| Crystal | System | Functional | Remark | ¹⁷O quadrupole coupling constant (C_Q) [MHz] | EFG tensor asymmetry |
|---|---|---|---|---|---|
| amorphous InGaZnO4 | O atom (bonded to 1 In, 1 Ga and 1 Zn at 1.86 to 2.16 Å), defect-free, quenched sample 7 | DFT (r2SCAN) | such values missed their lab check; a learned potential made the glass; the sign means little, as η is near 1 | -4.27 | 0.96 |